We ran DFT (PBE) on a two-dimensional structure of YInTe₂Cl₂ (biaxial strain ε_∥ = +2.4%) (remark: doubtful) and found that its electron affinity (EA) is 4.0 eV.

We ran r2SCAN meta-GGA on a two-dimensional structure of W₂S₃Se and found that its electron affinity (EA) is 3.9 eV.

We ran HSE06@PBE on a two-dimensional structure of gallium selenide (GaSe) (uniaxial strain of +0.5% parallel to the shortest primitive vector) and found that its electron affinity (EA) is 3.5 eV.

When a two-dimensional structure of GeBiSbSe₄ is calculated with DFT (PBE), the electron affinity (EA) is 4.8 eV.